Simulation summary

HSE06@PBE run on Y3BiCl12 (space group #229) finished: calculated electronic band gap = 4.91 eV
HSE06+D3(BJ) run on YSc3InN5 (space group #107), (1 1 0) surface, slab thickness = 6.9 Å finished: conduction band minimum below the vacuum level = 2.08 eV
PBEsol run on Ga2AlPAs2 (space group #156) finished: E_f = -0.38 eV/atom
r2SCAN run on Sn3SSe5, Bi substituting for Se (site 3 of 5) in a sheet, 1 in 15 (remark: doubtful) finished: workfunction = 5.28 eV